Calculated properties

With r2SCAN on HSE06 geometries, we obtain for Mn on Zn's site in wurtzite ZnO in P63mc (charge +2, spin 3/2, about Cs symmetry, nucleus: Mn with 4 O at 1.77 to 1.82 Å, part of the defect and with the most spin) (remark: transition-metal guests' couplings missed their lab check; the orbital term is left out, and may be large) an isotropic ⁵⁵Mn hyperfine coupling a of -96.9 MHz and an axial ⁵⁵Mn hyperfine coupling b (A∥ = a + 2b) of -24.6 MHz.
Calculations on Mn<sub>Si</sub> in Si-I (charge -2, spin 5/2, about Td symmetry, nucleus: Mn with 4 Si at 2.43 to 2.44 Å, part of the defect and with the most spin) with DD-PBE0 on HSE06 geometries (remark: transition-metal guests' couplings missed their lab check; the orbital term is left out, and may be large) yield an isotropic ⁵⁵Mn hyperfine coupling a of -38.2 MHz and an axial ⁵⁵Mn hyperfine coupling b (A∥ = a + 2b) of 0.00 MHz.
Calculations on Mn<sub>Ga</sub> in α-GaN (charge 0, spin 2, about C3v symmetry, nucleus: Mn with 4 N at 1.91 to 2.01 Å, part of the defect and with the most spin) with DD-PBE0 on HSE06 geometries (remark: transition-metal guests' couplings missed their lab check; the orbital term is left out, and may be large) yield an isotropic ⁵⁵Mn hyperfine coupling a of -97.7 MHz and an axial ⁵⁵Mn hyperfine coupling b (A∥ = a + 2b) of -30.6 MHz.